{"compound": "NbNS", "space_group": "R-3m", "method": "r²SCAN+rVV10", "E_form [eV/atom]": -1.16}
{"compound": "hexagonal ZnLiBO3", "space_group": "P-6", "method": "DFT (r2SCAN)", "magnetization M [μB per atom]": 0.00}
{"compound": "CoF3·2H2O", "space_group": "C2/m", "method": "r²SCAN+rVV10", "magnetization M [μB per atom]": 0.00}
{"compound": "cubic RuVP", "space_group": "F-43m", "method": "DFT (r2SCAN)", "magnetization M [μB per atom]": 0.00}
{"compound": "tetragonal MnCsSb", "space_group": "P4/nmm", "method": "DFT (r2SCAN)", "D_calc [g/cc]": 4.98, "energy above the convex hull of competing phases [meV atom⁻¹]": -117, "crystal binding energy relative to isolated atoms [eV/atom]": 2.69}
{"compound": "BaZn(CO3)F2", "space_group": "P63/m", "method": "hybrid DFT (HSE06)", "calculated bandgap energy [eV]": 7.15}
{"compound": "rhombohedral KBiF6 (potassium hexafluorobismuthate)", "space_group": "R-3", "method": "DFT (r2SCAN)", "calculated bandgap energy [eV]": 4.11}
{"compound": "tetragonal ZnGdAsO", "space_group": "P4/nmm", "method": "DFT (r2SCAN)", "E_form [eV/atom]": -2.00}